DFT results

## AlP (aluminium phosphide) (space group P42/mnm, #136), -1.5% uniaxial strain along [001]
GFN1-xTB (tight binding) results
strain energy: 1.632 meV per atom
longitudinal stress in uniaxial tension (+) or compression (−): -1.588 GPa

## ordered Sc0.375In0.375Al0.25N (space group P2/m, #10), -3% uniaxial strain along [010], other dimensions held
HSE06 results
calculated energy gap: 3.10 eV

## Sc3Zn2Al (space group P-3m1, #164)
r2SCAN results
formation energy from the elements: -0.45 eV atom⁻¹

## Au3AsTe4 (space group I-42m, #121), +0.75% biaxial strain in the (001) plane
PBEsol results
density of states N(E) averaged over approximately E_F ± 0.2 eV: 0.442 states/eV per atom
strain energy: 0.371 meV per atom
average in-plane stress (σ_xx + σ_yy)/2 (tensile > 0): 0.260 GPa

## Hf3SnO8 (space group I-42m, #121), +1.2% biaxial strain in the (001) plane
PET-OMat-S (machine-learned potential) results
volume per atom: 11.6 Å³ per atom

## MgHfN2 (space group R-3m, #166), at 2.5 GPa
SCAN0 results
calculated energy gap: 3.22 eV

## K2NaInF6 (space group I4/m, #87), on the lattice of Rb2NaInF6
revPBE0 results
calculated energy gap: 8.27 eV

## MgCr2SnO6 (space group R3), on the lattice of MnCr2SnO6
HISS results
net magnetic moment μ: 0.60 μ_B/atom

## SrPb5Te6 (space group C2/m, #12), at 4.5 GPa
r2SCAN results
remark: doubtful
static relative permittivity: 64.2

## 3R-tungsten disulphide, +1.2% shear strain between [11-20] and [1-100]
LDA results
strain energy: 0.790 meV per atom
shear stress τ: 1.250 GPa

## LaPdAs (space group I41md, #109)
SevenNet-0 (machine-learned potential) results
minimum optical phonon frequency ω_min at the Γ point (imaginary modes negative): 34.93 1/cm

## Co4AlIn2Ge (space group Pmmm, #47)
r2SCAN results
net magnetic moment μ: 0.35 μ_B/atom

## PtAg3 (space group Pm-3m, #221)
HSE12s results
volume per atom: 16.9 Å³ per atom

## La4Mg3Ga (space group R-3m, #166), +3% uniaxial strain along [1-100]
HSE06 results
remark: without LO-TO splitting
highest Γ-point phonon frequency: 201 1/cm

## TiIr (space group Pm-3m)
LDA results
density of states N(E) averaged over approximately E_F ± 0.2 eV: 1.681 states/eV per atom

## In2AlP3 (space group P3m1)
GLLB-SC results
calculated energy gap: 2.25 eV